Compound & System & Functional & Remark & Surface excess stress parallel to the cell edge of length 5.08 Å (positive values indicate tension) [N/m] & Surface stress σ$_{s}$ perpendicular to the 5.08 Å cell vector (negative if compressive) [N/m] & Absolute shear surface stress along the 5.08 Å lattice vector [N/m] \\
\hline
freestanding (010)-oriented ZrO$_{2}$ thin film 6 cation layers thick, cut from the ferroelectric orthorhombic Pca2_1 phase & polar axis: c, surface substitution: one O by 2 Cl, substitutions per face: 1, cell area: 27 Å² & r²SCAN+rVV10 & not checked against measurements & -3.99 & -1.44 & 0.01 \\